Computed values

When Zr5Mn4Fe [P4/mmm] is calculated with r2SCAN, the bare intraband plasma frequency ħω_p is 4.76 eV, the minimum principal-axis bare plasma energy ħω_p,min is 3.70 eV, the lowest bulk plasmon energy is 16.01 eV, the plasmonic quality factor −ε1/ε2 at 633 nm is 0.10, the total solar absorptance of an opaque surface is 41 % and the daylight transmittance of a 10 nm film is 35 %.
When Sc4CoPt2 [#166] is calculated with r2SCAN, the elastic stiffness constant C11 is 173 GPa, the elastic stiffness constant C12 is 78.6 GPa, the elastic stiffness constant C13 is 84.0 GPa, the elastic stiffness constant C33 is 157 GPa, the elastic stiffness constant C44 is 59.0 GPa and the elastic stiffness constant C14 is 13.6 GPa.